DFT results

| crystal | case | functional | remark | result |
|---|---|---|---|---|
| reaction Ti(CH3)2(Cp)* → Ti(CH3)2* + (Cp)* on Si/Ti-terminated C54-TiSi2(131) (axes a < b < c) | - | r2SCAN+rVV10//rev-vdW-DF2 | this method puts whole depositions too far uphill | reaction energy (each species adsorbed separately) -0.40 eV |
| amorphous Zr2Al2O7 network | reaction Al-O + H2 → Al-H + H-O of one molecule with one Al-O bond, at one 1.81 Å bond picked for a low transition state, with the attacked Al bonded to 5 O, and the leaving O to 1 Al and 2 Zr at angles of 101° and 125° to the bond | PBE0-D3(BJ) on r2SCAN+rVV10 geometries | the same calculation in r2SCAN+rVV10 missed its lab check on reaction energies; a learned potential made the glass; other bonds change too; the search is unsure in glasses with a metal; the attacked bond doesn't fully break | reaction energy (from the free gas and the empty glass, negative if favourable) 0.80 eV |
| Cl/Ge(001)-(2×1), Cl-covered everywhere but the reaction site | reaction GeCl2(g) → GeCl2* (addition to dangling bonds; the Ge atom bridges the two sites) at the two atoms of one dimer (bare Ge and bare Ge), 2.56 nm² cell | RPBE//r2SCAN+rVV10 | not checked against measurements | reaction energy (from the separated reactants to the product) 0.08 eV |
| the reaction AlH2Br* → AlH2* + Br* on Al-terminated D023-ZrAl3(110) | - | rev-vdW-DF2 | this method puts whole depositions too far uphill | reaction energy (each species adsorbed separately) 0.09 eV |
| amorphous SrTiO3 network | reaction Ti-O + HCl → Ti-Cl + H-O of one molecule with one Ti-O bond, at one 1.8 Å bond picked for a low transition state, with the attacked Ti bonded to 5 O, and the leaving O to 2 Ti and 1 Sr at angles of 95° and 143° to the bond | PBE0-D3(BJ) on r2SCAN+rVV10 geometries | the same calculation in r2SCAN+rVV10 missed its lab check on reaction energies; a learned potential made the glass; other bonds change too; the search is unsure in glasses with a metal; the molecule falls apart with no barrier; the attacked bond doesn't fully break | reaction energy (from the free gas and the empty glass, negative if favourable) -1.48 eV |
| hydroxylated rutile SnO2(110), with 4.7 terminal OH and 4.7 bridging OH per nm² | reaction O-ZnEt* + H2O → O-Zn(OH)* + C2H6 (co-reactant's ligand exchange; following O-H* + ZnEt2 → O-ZnEt* + C2H6; the grafted Zn is bonded to one O and one OH of the surface), 1.29 nm² cell | r2SCAN+rVV10 | not checked against measurements; other bonds change too; sensitive to the slab's thickness | reaction energy (from the separated reactants to the separated products) -0.94 eV; reaction energy (from the separated reactants to the adsorbed products, before desorption) -1.39 eV; desorption energy of the gaseous product 0.45 eV |
| elementary step CH3NH2* + * → CH3* + NH2* on Si-terminated Mo5Si3(110) | - | RPBE//rev-vdW-DF2 | not checked against measurements | reaction energy (each species adsorbed separately) -0.93 eV |
| the reaction CHCF2* → CCF2* + H* on Ir(100) | - | optB88-vdW//rev-vdW-DF2 | not checked against measurements | reaction energy (each species adsorbed separately) -0.17 eV |
| reaction SiH4(a) + I(a) → SiH3(a) + HI(a) on Sc/Si-terminated (010) ScSi (axis setting c < a < b) | - | RPBE//rev-vdW-DF2 | not checked against measurements | reaction energy (each species adsorbed separately) 2.16 eV |
| decomposition of adsorbed SiBrCl3 to adsorbed SiCl3 and adsorbed Br on silicon-terminated HfSi(210) (indexed with b < c < a) | - | optB88-vdW//rev-vdW-DF2 | not checked against measurements | reaction energy (each species adsorbed separately) -2.26 eV |
| amorphous SiOCN (hydrogen content 11 at.%, cell composition Si40O40N18C10H14) | reaction Si-O + H2S → Si-SH + H-O of one molecule with one Si-O bond, lowest found in a search over such bonds | r2SCAN+rVV10 | this method missed its lab check on reaction energies; the glass is a bond-switching model | reaction energy (from the free gas and the empty glass, negative if favourable) -0.25 eV |
| dissociation of adsorbed SiH3CH3 into adsorbed CH3 and SiH3 on the Si-terminated CoSi2(111) surface precovered with 16.1 silicon atoms per nm² | 1.12 nm² cell | optB88-vdW//rev-vdW-DF2 | not checked against measurements | reaction energy (each species adsorbed separately) -0.99 eV |
| (101) surface of α-cristobalite SiO2 with 4.9 Q³ silanols per nm² | reaction O-Hf(C5H5)(NMe2)2* + O → O-HfO(C5H5)(NMe2)* + NMe2 (ligand's substitution by a radical; following O-H* + HfCp(NMe2)3 → O-Hf(C5H5)(NMe2)2* + HNMe2; the grafted Hf is bonded to one O of the surface), 1.63 nm² cell | RPBE//r2SCAN+rVV10 | not checked against measurements | reaction energy (from the separated reactants to the separated products) -2.96 eV |
| 5-coordinated surface site of GaF3 (01-12) | ligand transfer F* + BCl3 → Cl* + BFCl2, which hands Cl to a top Ga atom (originally bonded to 5 F; already with 2 Cl in place of as many F), 2.01 nm² cell | ωB97M-V//r2SCAN+rVV10 | not checked against measurements; other bonds change too | reaction energy (from the separated reactants to the separated products) -0.20 eV; reaction energy (from the separated reactants to the adsorbed products, before desorption) -1.02 eV; desorption energy of the gaseous product 0.82 eV |
| reaction HCl* → Cl* + H* on Al/Cu-terminated η2-CuAl(001) (axes b < c < a) | - | optB88-vdW//rev-vdW-DF2 | not checked against measurements | reaction energy (each species adsorbed separately) -1.81 eV |
| the reaction Si2H6* + F* → SiH3SiH2* + HF* on Rh(111) precovered with 9.9 F per nm² | 1.01 nm² cell | r2SCAN+rVV10//rev-vdW-DF2 | not checked against measurements; it may split as it lands; an adsorbed state may be short-lived; the slab's lower magnetic state isn't used | reaction energy (each species adsorbed separately) -1.69 eV |